Simulation summary

r2SCAN+SOC predicts that neutral C_i in Cu3Pt2 in C2/m (30-atom host supercell) has an average DOS within approximately ±0.4 eV of the Fermi level of 0.510 states/eV per atom.
HSE06 gives ScCuIn in P31m an average DOS within approximately ±0.4 eV of the Fermi level of 0.340 states/eV per atom.
r2SCAN gives NbTi2Cr2N5 in I4mm (remark: not the ground state) an average DOS within approximately ±0.4 eV of the Fermi level of 0.341 states/eV per atom, a degree of spin polarisation around EF of -2.32 % and a largest local spin magnetic moment μ_spin of 2.537 μ_B.
TM predicts that Zn3RuZr2 in R-3m has an average DOS within approximately ±0.4 eV of the Fermi level of 0.878 states/eV per atom.
LDA gives neutral Vac_Ge in ZnCaGe in P63/mmc (24-atom host supercell) an average DOS within approximately ±0.4 eV of the Fermi level of 0.353 states/eV per atom.
r2SCAN gives neutral C_i in InTi2 in P63/mmc (36-atom host supercell) an average DOS within approximately ±0.4 eV of the Fermi level of 1.065 states/eV per atom.
PBEsol predicts that Co_Ni in Ni3Pt3Mo in P63/m (1 of 12 replaced) has an average DOS within approximately ±0.4 eV of the Fermi level of 1.034 states/eV per atom, a degree of spin polarisation around EF of -3.86 %, a net spin magnetisation per cell of 0.802 μ_B and a largest local spin magnetic moment μ_spin of 0.916 μ_B.
vdW-DF2 gives neutral Vac_La (17-fold site) in Zn4PtRhLa2 in Amm2 (32-atom host supercell) an average DOS within approximately ±0.4 eV of the Fermi level of 0.513 states/eV per atom.